{"compound": "Ga7N3As3Bi", "space_group": "R3m", "method": "MACE-MPA-0 (machine-learned potential)", "Hill shear modulus [GPa]": 17.44, "E_VRH [GPa]": 45.58, "c11 [GPa]": 69.17, "c12 [GPa]": 28.84, "c13 [GPa]": 20.16, "c33 [GPa]": 76.69}
{"compound": "WNbSe4", "space_group": "P-6m2", "system": "(0001) plane strained biaxially by -1.2%", "method": "PBE+D3(BJ)", "ε_zz (z normal to the (0001) plane) [%]": 0.394}
{"compound": "Ni6FeOs", "space_group": "C2/m", "method": "r²SCAN", "magnetic moment [μB/atom]": 0.93}
{"compound": "ScAl5N6", "space_group": "R32", "method": "GGA-PBE", "remark": "without LO-TO splitting", "ω_max(Γ) [1/cm]": 734}
{"compound": "Pt2ZnCdF12", "space_group": "P-1", "method": "PBEsol0", "calculated energy gap [eV]": 4.88}
{"compound": "ZrHfCl8", "space_group": "P-1", "system": "biaxially strained by -3.6% in the (100) plane, cell otherwise fixed", "method": "PET-MAD-S 1.6+D3(BJ) (machine-learned potential)", "strain energy per atom [meV/atom]": 8.379, "mean biaxial stress (tension positive) [GPa]": -1.563}
{"compound": "SnMg2SiO6", "space_group": "R3", "method": "GGA-PBEsol", "harmonic average of the effective mass of holes over crystal directions [mₑ]": 2.117}
{"compound": "WSSe", "system": "2D sheet, biaxial strain ε_∥ = +0.5%", "method": "GGA-PBEsol", "nearest-neighbor distance averaged over all atoms [Å]": 2.441, "thickness d from the bottommost to the topmost atom [Å]": 3.371, "minimum first-shell distance around W [Å]": 2.397, "distance from tungsten to the furthest atom in its first coordination sphere [Å]": 2.531}